ZnP$_{2}$ (#33), carriers: holes, per-atom: 0.05
functional: PBEsol
superconducting temperature with 0.05 holes per atom: 7.9 K
superconducting temperature by anisotropic theory with 0.05 holes per atom: 8.1 K
electron-phonon coupling λ with 0.05 holes per atom: 0.70
logarithmic mean energy of the phonons that couple with 0.05 holes per atom: 21.2 meV